Task: estimate the DD-PBE0 on HSE06 geometries result for a Mg-for-Si substitution paired with interstitial O in 4H-SiC in No. 186 (4H polytype, charge -1, spin 1/2, on the quasi-cubic site of Si, about Cs symmetry, nucleus: C with 4 Si at 1.86 to 1.90 Å, 2.83 Å from the atom with the most spin, mean of 2 alike).
Answer: isotropic ¹³C hyperfine coupling a 20.0 MHz, axial ¹³C hyperfine coupling b (A∥ = a + 2b) 4.03 MHz and net spin on the atom (in its Voronoi cell) 0.037 electrons

Q: What does PBEsol on HSE06 geometries give for W on a lattice site in C in No. 227 (charge -1, spin 1/2, about D2d symmetry, nucleus: C with 4 C at 1.52 to 1.54 Å, 5.06 Å from the atom with the most spin, mean of 4 alike)?
A: The isotropic ¹³C hyperfine coupling a is 4.41 MHz, the axial ¹³C hyperfine coupling b (A∥ = a + 2b) is 0.14 MHz and the net spin on the atom (in its Voronoi cell) is 0.002 electrons.

Task: estimate the DD-PBE0 on HSE06 geometries result for a C-for-N substitution paired with a Ge-for-Al substitution in 2H-AlN (charge -1, spin 1/2, about Cs symmetry, nucleus: C with 1 Ge at 1.91 Å and 3 Al at 1.93 to 1.95 Å, part of the defect, 1.91 Å from the atom with the most spin) (remark: this charge is never the stable one; rough, as it's sensitive to the k-mesh).
Answer: isotropic ¹³C hyperfine coupling a 2.65 MHz and axial ¹³C hyperfine coupling b (A∥ = a + 2b) 0.80 MHz

Task: estimate the DFT-HSE06 result for C on N's site next to a vacancy of B in BN in F-43m (charge 0, spin 1, about C3v symmetry, nucleus: C with 3 B at 1.56 Å, part of the defect, 2.78 Å from the atom with the most spin).
Answer: isotropic ¹³C hyperfine coupling a -1.43 MHz, axial ¹³C hyperfine coupling b (A∥ = a + 2b) -4.17 MHz, net spin on the atom (in its Voronoi cell) -0.084 electrons, net s spin on the atom (in its PAW sphere) -0.002 electrons and net p spin on the atom (in its PAW sphere) -0.036 electrons

Q: What does PBEsol on HSE06 geometries give for a C-for-O substitution paired with a F-for-O substitution in ordered Hf0.5Zr0.5O2 in No. 7 (polar orthorhombic phase, Hf and Zr in alternate (001) planes, charge 0, spin 1/2, on the O site with 1 Hf and 2 Zr at a mean 2.11 Å and the O site with 2 Hf and 2 Zr at a mean 2.19 Å, about C1 symmetry, nucleus: C with 2 Hf at 2.15 to 2.26 Å and 2 Zr at 2.20 to 2.22 Å, part of the defect and with the most spin) (remark: this charge is never the stable one)?
A: The isotropic ¹³C hyperfine coupling a is 32.5 MHz, the axial ¹³C hyperfine coupling b (A∥ = a + 2b) is 52.2 MHz and the net spin on the atom (in its Voronoi cell) is 0.615 electrons.

Task: estimate the DFT-HSE06 result for a C-for-O substitution paired with a F-for-O substitution in monoclinic ZrO2 in No. 14 (charge 0, spin 1/2, on the O site with 4 Zr at a mean 2.21 Å and the O site with 3 Zr at a mean 2.09 Å, about C1 symmetry, nucleus: C with 4 Zr at 2.20 to 2.27 Å, part of the defect and with the most spin) (remark: this charge is never the stable one).
Answer: isotropic ¹³C hyperfine coupling a 20.1 MHz, axial ¹³C hyperfine coupling b (A∥ = a + 2b) 57.3 MHz, net spin on the atom (in its Voronoi cell) 0.682 electrons, net s spin on the atom (in its PAW sphere) 0.014 electrons and net p spin on the atom (in its PAW sphere) 0.334 electrons